Computed values

cubic MgZn3Se4 (space group P-43m, no. 215), Sc incorporated on the Zn sublattice (ScZn), ordered alloy | r2SCAN | minimum Sc–Se interatomic distance in charge state 0: 2.63 angstrom | Sc displacement from the ideal lattice site, charge state 0: 0.02 angstrom